Simulation summary

rhombohedral perovskite LAO, vanadium on the Al site, lowest-energy structure taken separately for each charge by r2SCAN (remark: rough, as the host's stress is far from linear; not checked against measurements) -> pressure coefficient of the transition level's height above the valence band (+1/0) 16 meV/GPa, pressure coefficient of the transition level's depth below the conduction band (+1/0) -22 meV/GPa
alpha-quartz SiO2 [P3221], Hf on Si's site next to Zr on Si's site, in its lowest form at each charge by HSE06 (remark: the pair may not be bound; depends on the cell's size; not checked against measurements) -> pressure coefficient of the transition level's height above the valence band (+1/0) 146 meV/GPa, pressure coefficient of the transition level's depth below the conduction band (+1/0) -41 meV/GPa